{"formula": "interstitial O at the coincidence interface of Al-terminated θ-CuAl2(001) with TiN(001)", "case": "solute coverage 1 atom per 0.72 nm², 1:4 coincidence cell, 0° rotation, TiN strained 0.3% and 0.3%", "xc": "RPBE", "remark": "not checked against measurements; an idealized interface, with no sites tried inside the TiN", "interstitial segregation energy from bulk CuAl2 at the lowest-energy segregation site (negative if exothermic) [eV]": -0.29}
{"formula": "Li on Ta's site in amorphous Ta50Si20N30", "case": "mean over sites", "xc": "DFT (r2SCAN)", "remark": "not checked against measurements; a learned potential made the glass", "substitution energy relative to bulk Li and bulk Ta [eV]": 0.56}
{"formula": "fragmentation of a C6 chain adsorbed on Si-terminated TaSi2(10-12) into surface-bound CCCCC and adsorbed atomic carbon", "case": "chain-C6: a chain of bare carbon atoms", "xc": "RPBE//rev-vdW-DF2", "remark": "the surface itself rearranges", "activation barrier relative to the adsorbed reactant [eV]": 1.96}
{"formula": "α-trisilicon tetranitride", "case": "point defect As_N, substitutional on Wyckoff site 6c, surrounded by 3 silicon atoms at a mean 1.73 Å, atoms taken from and returned to the pure elements", "xc": "rev-vdW-DF2 with HSE06 band edges", "remark": "not converged with the cell's size; not checked against measurements", "midgap formation energy [eV]": 6.01, "ground-state defect charge for EF − EV = Eg/2 [e]": 0.00}
{"formula": "the reaction MoO(PhEt)* → MoO* + PhEt* on Mo(321)", "case": "PhEt: ethylbenzene", "xc": "rev-vdW-DF2", "breaking Mo-C bond distance at the TS [angstrom]": 3.21, "rigid-slab imaginary frequency at the first-order saddle point, given as a positive number [1/cm]": 77, "net Bader charge of the adsorbate at the transition state [e]": -1.47, "zero-point energy correction to the forward activation energy [eV]": 0.05}
{"formula": "dissociative ionization of gas-phase WOF by electron impact to give WO⁺ + F + 2e⁻", "xc": "PBE0-D3(BJ)//ωB97X-D3(BJ)", "remark": "not checked against measurements", "Eth (thermochemical, 0 K) [eV]": 13.72}
{"formula": "bare TiN(100)", "case": "surface Ti atom (bonded to 5 N, and to O of the adsorbate; 0.2 Å above the adsorbate-free surface's top heavy atom) beside intact adsorbed MeCHO, coverage 0.86 per nm²", "xc": "RPBE ΔSCF on r2SCAN+rVV10 geometries", "remark": "its lab check passed, but had no case like this", "Ti 2p3/2 BE shift from the substrate signal [eV]": 0.66}
{"formula": "Si4O5N2 on Si(001)", "case": "Si atom (bonded to 4 Si at 2.40 to 2.50 Å; 1.9 Å into the Si from the interface) in a stack", "xc": "r2SCAN ΔSCF on HSE06 geometries", "remark": "atoms' shifts narrowly missed their lab check; one small model of the interface; the frozen core made Si's shifts 12% too large in test molecules", "Si 2p CLS vs. mean BE inside the Si [eV]": 0.32}